Computed values

Ca2NBr (R-3m); DFT-PBEsol; average volume per atom: 19.9 A^3/atom
SnGaAgO4 (I-4), cell parameters taken from AgScSnO4; DFT-PBEsol; lowest Γ-point phonon frequency excluding acoustic modes (imaginary reported as negative): 34.09 1/cm
WZnAl2 (I-4m2), +2% biaxial strain in the (001) plane, other dimensions held; DFT-PBEsol (remark: without LO-TO splitting); ω_max(Γ): 328 1/cm
delafossite InCuO2 (R-3m), +1% strain along the [0001] axis, no transverse cell relaxation; DFT (r2SCAN); strain energy Es: 1.311 meV/atom; σ_uniaxial (tensile > 0): 3.415 GPa